Simulation summary

Compound	System	Functional	Remark	Result
adsorbed Co2 cluster on fully passivated Si(100)-(2×1) with one Si–OH and one Si–H bond per dimer and every OH on the same side of the dimer row	lowest form found, including any reaction with the surface	rev-vdW-DF2	the same calculation in r2SCAN+rVV10 missed its lab check; an atom lies within the surface; it reacts with the surface, and a lower structure may well be missing	energy per atom relative to the bulk metal 1.40 eV; mean adsorption energy per atom relative to free atoms (positive = exothermic) 3.77 eV
adsorbed rhenium cluster of 5 atoms on single-layer MoSe2	lowest form found, unreacted with the surface	r2SCAN+rVV10	this method missed its lab check	energy per atom relative to the bulk metal 3.70 eV; mean adsorption energy per atom relative to free atoms (positive = exothermic) 4.26 eV
clean m-HfO2(-111) surface with an adsorbed Mg_3 cluster	lowest form found, unreacted with the surface	r2SCAN+rVV10	this method missed its lab check	energy per atom relative to the bulk metal 0.56 eV; mean adsorption energy per atom relative to free atoms (positive = exothermic) 1.26 eV
adsorbed niobium cluster of 2 atoms on single-layer WS2	lowest form found, unreacted with the surface	PBEsol	the same calculation in r2SCAN+rVV10 missed its lab check	energy per atom relative to the bulk metal 3.59 eV
Pd ad-cluster of 4 atoms on Ir(111)	lowest form found, unreacted with the surface	r2SCAN+rVV10	this method missed its lab check; this method wrongly makes the bulk metal magnetic	energy per atom relative to the bulk metal 0.20 eV
Al_3 on F-terminated TiN(111), F filling every site of the next N layer	lowest form found, unreacted with the surface	r2SCAN+rVV10	this method missed its lab check; rests on an intact structure that is metastable against reacting with the surface; an idealized termination	energy per atom relative to the bulk metal 2.17 eV; mean adsorption energy per atom relative to free atoms (positive = exothermic) 1.57 eV
cluster of 6 magnesium atoms on a silanized, (101)-oriented α-cristobalite SiO2 substrate with 2.4 trimethylsilyloxy and 2.4 OH groups per square nanometre	lowest form found, unreacted with the surface	r2SCAN+rVV10	this method missed its lab check; may include a change of the surface itself; an atom lies within the surface; rests on an intact structure that is metastable against reacting with the surface	energy per atom relative to the bulk metal 1.20 eV; mean adsorption energy per atom relative to free atoms (positive = exothermic) 0.61 eV; reaction energy for dissociation into adsorbed fragments of 3 and 3 atoms 1.17 eV
W_3 cluster on the clean InP(110) surface	lowest form found, including any reaction with the surface	rev-vdW-DF2	the same calculation in r2SCAN+rVV10 missed its lab check; may include a change of the surface itself; an atom lies within the surface; the lowest form lies wholly beneath the top layer; it reacts with the surface, and a lower structure may well be missing	energy per atom relative to the bulk metal 1.50 eV
adsorbed iron cluster of 4 atoms on single-layer MoTe2	lowest form found, unreacted with the surface	r2SCAN+rVV10	this method missed its lab check; rests on an intact structure that is metastable against reacting with the surface	energy per atom relative to the bulk metal 2.37 eV; mean adsorption energy per atom relative to free atoms (positive = exothermic) 2.51 eV; reaction energy for dissociation into adsorbed fragments of 2 and 2 atoms 0.38 eV
6-atom Nb nucleus on a substrate-free MoS2 monolayer with one S vacancy for every 16 top S sites	lowest form found, unreacted with the surface	r2SCAN+rVV10	this method missed its lab check; rests on an intact structure that is metastable against reacting with the surface	energy per atom relative to the bulk metal 1.75 eV; mean adsorption energy per atom relative to free atoms (positive = exothermic) 5.01 eV
clean m-ZrO2(-111) surface with an adsorbed Rh_6 cluster	lowest form found, unreacted with the surface	r2SCAN+rVV10	this method missed its lab check	energy per atom relative to the bulk metal 1.88 eV; mean adsorption energy per atom relative to free atoms (positive = exothermic) 3.91 eV; reaction energy for dissociation into adsorbed fragments of 4 and 2 atoms 1.84 eV; reaction energy for dissociation into adsorbed fragments of 3 and 3 atoms 2.48 eV